{"compound": "Cr2O3Sr", "space_group": "Cmmm, no. 65", "method": "r2SCAN+rVV10", "magnetic moment [μB/atom]": 0.0}
{"compound": "LiMgO2Rb", "space_group": "C2/m, no. 12", "method": "evGW0 from r2SCAN", "least direct gap by evGW0 [eV]": 6.62}
{"compound": "Cs2SiTe3", "space_group": "C2/m, no. 12", "method": "DFT (PBE)", "formation energy [eV/atom]": -0.7}
{"compound": "Tl3Ti3I14", "space_group": "P-1", "method": "r2SCAN+rVV10", "remark": "the magnetic order is undecided", "magnetic moment [μB/atom]": 0.1}